Simulation summary

With r2SCAN, we obtain for AgAuGaAlTe4 (I-4, No. 82) (temperature: 300) a c-axis κ_lat at 300 K from first-principles Boltzmann transport (r²SCAN) of 0.36 W m⁻¹ K⁻¹.
With r2SCAN, we obtain for LaMoN3 (R3c) (temperature: 300) a c-axis κ_lat at 300 K from first-principles Boltzmann transport (r²SCAN) of 4.85 W m⁻¹ K⁻¹.
With r2SCAN+rVV10, we obtain for ScSb3Te6 (C2/m) (temperature: 300) a c-axis κ_lat at 300 K from first-principles Boltzmann transport (r²SCAN) of 0.64 W m⁻¹ K⁻¹.
With r2SCAN+rVV10, we obtain for CuCdSi3Sb5 (P1) (temperature: 300) a c-axis κ_lat at 300 K from first-principles Boltzmann transport (r²SCAN) of 8.21 W m⁻¹ K⁻¹.
With r2SCAN+rVV10, we obtain for CdIn2SnP4 (I-4) (temperature: 300) a c-axis κ_lat at 300 K from first-principles Boltzmann transport (r²SCAN) of 24.21 W m⁻¹ K⁻¹.
With r2SCAN, we obtain for BaMg2WN4 (P3121) (temperature: 300) a c-axis κ_lat at 300 K from first-principles Boltzmann transport (r²SCAN) of 8.16 W m⁻¹ K⁻¹.
Calculations on PtGa2Te4 (I4/m) (temperature: 300) with r2SCAN+rVV10 yield a c-axis κ_lat at 300 K from first-principles Boltzmann transport (r²SCAN) of 6.35 W m⁻¹ K⁻¹.
With r2SCAN+rVV10, we obtain for stannite Cu2CdSnS4 (I-42m) (temperature: 300) a c-axis κ_lat at 300 K from first-principles Boltzmann transport (r²SCAN) of 5.57 W m⁻¹ K⁻¹.